Compound & Space group & Case & Method & Substitutional energy [eV] \\
\hline
MgZn$_2$O$_3$ & #156 & substitutional Au impurity at the Mg site, +0.75% biaxial strain in the (0001) plane (cubic {111}), 1 in 4 substituted & MACE-MPA-0 (machine-learned potential) & 6.46 \\
θ-Al$_2$O$_3$ & #12 & substitutional Si impurity at the Al site (6-fold site), 1 out of 12 & PET-OMAD-S (machine-learned potential) & 2.51 \\
α-cristobalite GeO$_2$ & - & substitutional Al impurity at the Ge site, 1 out of 8 & PET-OMat-S+D3(BJ) (machine-learned potential) & -0.97 \\
CuGaS2 & R-3m & Sn substituting for Ga, 1 in 7 & PET-MAD-S 1.6 (machine-learned potential) & 0.72 \\